Computed values

Task: estimate the DFT-LDA result for Mo2ReSnS8 [Pm].
Answer: computed band gap 0.00 eV

Task: estimate the rev-vdW-DF2 result for Sr2SI2 [P-3m1].
Answer: formation energy -2.12 eV per atom

Q: What does HSE06+D3 give for Al2TeSe [P-6m2]?
A: The computed band gap is 1.72 eV.

Task: estimate the DFT-LDA result for Sc2MnNi3 [Cmmm] (+0.8% uniaxial strain along [001]).
Answer: density of states within about 0.2 eV of the Fermi level 0.743 states/eV per atom, spin polarisation near the Fermi level -26.45 % and largest spin moment on one atom 3.236 μB

Q: What does DFT (PBEsol) give for BaCaMg4Sb4 [Cmmm]?
A: The volume is 28.6 Å³ per atom.

Task: estimate the r2SCAN meta-GGA result for SrZrSb [I4/mmm].
Answer: density 5.588 g/cm³, mean distance to the nearest neighbour 3.160 Å, lattice constant a 4.490 Å, lattice constant c 17.73 Å and mean distance from the Zr site to its 8 nearest neighbours 3.129 Å

Q: What does DFT (PBEsol) give for CeBiO2Te [P2_1/m]?
A: The magnetic moment is 0.17 μB per atom.

Task: estimate the HSE03 result for iron antimonate [I4_1md] (-1.2% biaxial strain in the (001) plane) (remark: doubtful: the result may have an error that comes from the set-up or the analysis).
Answer: largest spin moment on one atom 4.147 μB